DFT results

compound  functional  d(C–H) at the transition state for the bond being cleaved [Å]  length of the forming H-O bond in the transition state [Å]  absolute value of the transition-state imaginary frequency, frozen slab [1/cm]  net Bader charge of the adsorbate at the transition state [e]  ZPE correction to the forward barrier [eV]
cyclo[C(CHC)CHCHCHCH](ads) + O(ads) → cyclo[C(CHC)CCHCHCH](ads) + OH(ads) on Ru(0001)  rev-vdW-DF2  1.73  1.05  55  -1.53  -0.08